{"formula": "alpha-cristobalite SiO2 (101) surface, single silanol coverage 4.9 /nm²", "case": "reaction O-MoOCl3* + H2S → O-MoOCl2(SH)* + HCl (co-reactant's ligand exchange; following O-H* + MoOCl4 → O-MoOCl3* + HCl; the grafted Mo is bonded to one O of the surface), 1.63 nm² supercell", "xc": "r2SCAN+rVV10", "formed Mo-S bond length in the final state (FS) [Å]": 2.43}